DFT results

| Crystal | Symmetry | System | Functional | Result |
|---|---|---|---|---|
| Sn₂Pb₅Se₇ (001) surface | C2/m | thickness t = 9.5 Å | HSE06 hybrid DFT | electron affinity χ 3.9 eV |
| zinc-blende cadmium telluride | F4̄3m | ruthenium replacing cadmium, 1/16 substitution | DD-RSH-CAM | net μ_spin per cell 2 μB; maximum spin magnetic moment on a single atom 1.649 μB |